Computed values

formula; space group; system; functional; remark; highest Γ-point phonon frequency [cm-1]; experimental value
S2 Te1; #166; -3% biaxial strain in the (0001) plane, other dimensions held; vdW-DF3-opt2; without LO-TO splitting; 319; -
SrPdF6; Fm-3m; +2% biaxial strain in the (001) plane; r2SCAN meta-GGA; without LO-TO splitting; 606; -
LiNbO3-type ZnTiO3; -; -4.5% uniaxial strain along [0001], other dimensions held; r2SCAN+D3(BJ)-ATM; without LO-TO splitting; 820; -
B1 PbSe; -; -; GGA-PBEsol; without LO-TO splitting; 52; zone-centre TO phonon = 44 cm⁻¹ (300 K)
N2 Ti1 W1 Zr1; #9; -; MACE-MPA-0 (machine-learned potential); without LO-TO splitting; 484; -
GaAlP2; R3m; -; HSE06 hybrid DFT; without LO-TO splitting; 460; -
Ba1 Co1 Cu1 P2; #119; -; GGA-PBEsol; without LO-TO splitting; 347; -
Ge1 O4 Sn1; #14; -; r2SCAN meta-GGA; without LO-TO splitting; 803; -
Br1 I1 S2 Sc2; #25; -; PET-OMat-S+D3(BJ) (machine-learned potential); without LO-TO splitting; 332; -
Cu1 Mg1 O2; #67; +1.5% uniaxial strain along [010]; SevenNet-0 (machine-learned potential); without LO-TO splitting; 482; -
Br1 F2 Rb1; #194; +1.5% shear strain between [0001] and [1-100]; GGA-PBEsol; without LO-TO splitting; 507; -
MgZn2In2Se6; P1; +1% biaxial strain in the (100) plane; HSE06 hybrid DFT; without LO-TO splitting; 309; -
Al1 Co7; #225; -; PET-OMat-S (machine-learned potential); without LO-TO splitting; 364; -
B2 IrAl; Pm-3m; -0.75% uniaxial strain along [001]; GGA-PBEsol; without LO-TO splitting; 296; -
H5 K1 Rb4; #166; -; PET-OMat-S (machine-learned potential); without LO-TO splitting; 702; -
H2 K2 Se1; #15; on the lattice of K2H2Te; r2SCAN meta-GGA; without LO-TO splitting; 4271; -